Q: What does r²SCAN give for a (31$\bar{2}$)-oriented Ti$_5$Ru surface [C2/m]?
A: The work function is 4.37 eV.